Computed values

SrEuTi₂O₆ (I4̄2m) / MACE-MPA-0 (machine-learned potential) / heat of formation: -3.30 eV atom⁻¹
Sc₄InGaN₆ (Cm) / vdW-DF-cx (remark: doubtful) / mh* (harmonic average over directions): 0.662 m_0
ordered In₁.₅Al₀.₅O₃ (R3), -2.4% biaxial strain parallel to (101̄0) / PBE / cell volume per atom: 11.6 A^3/atom
SrCaNi5Zn5 (Cmm2) / LDA / cell volume per atom: 14.6 A^3/atom